Simulation summary

Task: estimate the RPBE at r2SCAN's lattice result for the (C_O + N_O) complex in alpha-aluminum(III) oxide (charge 0, C1 symmetry, local vibrational mode: the only one) (remark: its lab check passed, but had no case like this).
Answer: wave number within the harmonic approximation 954 1/cm

Task: estimate the PBEsol on HSE06 geometries result for the (P_Si + Sn_Si) complex in alpha-quartz silicon(IV) oxide [#154] (charge 0, spin 1/2, about C1 symmetry).
Answer: net unpaired spin on all oxygen atoms combined 0.54 electrons, net unpaired spin on all phosphorus atoms combined 0.01 electrons, net unpaired spin on all silicon atoms combined 0.02 electrons and net unpaired spin on all tin atoms combined 0.44 electrons

Task: estimate the HSE06-D3(BJ)//r2SCAN+rVV10 result for the etch step (*Si)(*SiH)2SiF + H2O2(g) → (*Si)(*SiH)SiF(OH) + *SiH(OH) (H2O2 breaking the Si-Si chain bond) on (110) surface of silicon with every outermost atom terminated by a single hydrogen atom (1.25 nm² cell) (remark: not checked against measurements).
Answer: adsorption energy E_ads before reaction (negative = exothermic) -0.24 eV and energy change on forming the product from the separated reactants -4.08 eV

Q: What does HSE give for P21/c HfO2 co-doped with 3.12% La and 3.12% Y on the cation sublattice, charge-compensated by vacancies on 1.56% of O sites (stress-free, one quasi-random Hf30LaYO63 cell)?
A: The orientationally averaged static dielectric constant, clamped cell is 17.5, the lowest principal static κ at fixed strain is 15.1, the intermediate principal low-frequency dielectric constant at constant strain, ionic plus electronic is 18.2 and the highest principal static k value at fixed strain is 19.2.

Task: estimate the r²SCAN result for an O atom (bonded to 3 Ga; 3.92 Å from the defect) at an O vacancy holding two H (charge 0; as two H on metals; the missing O was bonded to 3 Ga; nearest metals Ga at 1.9 Å, Ga at 2.1 Å, Ga at 2.6 Å, Ga at 3.0 Å and Ga at 3.4 Å) in amorphous gallium zinc oxide with an atomic Ga:Zn ratio of 5:1 (remark: such values missed their lab check; a learned potential made the glass).
Answer: ¹⁷O quadrupole coupling constant (C_Q) 5.60 MHz and EFG tensor asymmetry 0.41

Task: estimate the r²SCAN result for hexagonal SiC (4H, P6₃mc) containing 7.6×10²⁰ V atoms/cm³ in place of 1.56% of the Si atoms (periodic array of neutral dopants, site beside 4 C (quasi-cubic), at the undoped r2SCAN lattice, site symmetry m, no spin-orbit coupling) (remark: not checked against measurements; another form is close in energy, and other methods may prefer it).
Answer: computed mean energy of the minority-spin in-gap impurity band above the valence band maximum 2.43 eV, computed lowest energy of the in-gap impurity band in the minority-spin channel with respect to the valence band edge 2.38 eV, computed highest energy of the dopant-induced gap band in the minority spin channel with respect to the VBM 2.47 eV, percentage occupancy of the spin-down (minority) impurity band in the gap 0.0 %, proportion of the impurity-induced minority-spin gap states residing on vanadium 84 % and in-gap IB weight on the NN atoms of V (minority spin, ↓) 2 %

Q: What does RPBE on r2SCAN geometries give for a single interstitial Nb atom in a-W39Si23N38 (relaxed from the largest voids, mean over sites) (remark: not checked against measurements; a learned potential made the glass; the glass settled further at some sites; an estimate, as the glass settled further at some sites)?
A: The formation energy in the Nb-rich limit (bulk Nb reference) is -0.69 eV.

Q: What does HSE06 on r2SCAN geometries give for an O atom (bonded to 2 In, 1 Ga and 1 Zn; 3.65 Å from the defect) at interstitial H (charge +1; as a hydroxyl; nearest metals In at 2.6 Å, In at 2.6 Å, In at 2.6 Å, Ga at 2.7 Å and In at 2.8 Å) in amorphous In-Ga-Zn oxide (In:Ga:Zn = 3:1:1) (remark: such values missed their lab check; a learned potential made the glass; includes a lasting rearrangement of the glass)?
A: The ¹⁷O quadrupole coupling constant (C_Q) is 2.28 MHz.

Task: estimate the LAK on r2SCAN+rVV10 geometries result for 2H-MoSe2 (space group P63/mmc) with F replacing 2.08% of the Se atoms (6.7×10²⁰ cm⁻³) (bulk layered crystal, periodic array of neutral dopants, at the undoped r2SCAN+rVV10 lattice, site symmetry m, no spin-orbit coupling) (remark: not checked against measurements; another form is close in energy, and other methods may prefer it; other states lie between the host-like edges).
Answer: computed Δ(EC − EV) on doping for the host-like band edges 0.006 eV

Q: What does r²SCAN give for polar orthorhombic (Pca21) ZrO2 with Sr on 6.25% of the cation sites and Ta on 12.5% of the cation sites (stress-free, one quasi-random Zr26Ta4Sr2O64 cell) (remark: not checked against measurements)?
A: The ε∞ (mean) is 5.02.

Q: What does DD-PBE0 on HSE06 geometries give for Au_Ga in monoclinic gallium sesquioxide (charge -1, spin 1/2, on the Ga site with 6 O at a mean 2.00 Å, about C1 symmetry)?
A: The net unpaired spin on all gold atoms combined is 0.59 electrons, the net unpaired spin on all gallium atoms combined is 0.01 electrons and the net unpaired spin on all oxygen atoms combined is 0.40 electrons.

Task: estimate the HSE06 on r2SCAN+rVV10 geometries result for HfO2 + 6.25 at.% La (cation basis), orthorhombic Pbca, antipolar, with 1.56% of O sites empty to balance the dopant charge (clamped to the polar phase's (001) plane at -3% biaxial strain, in its own lowest orientation, one quasi-random Hf30La2O63 cell) (remark: not checked against measurements).
Answer: computed bandgap (counting any defect levels) 5.21 eV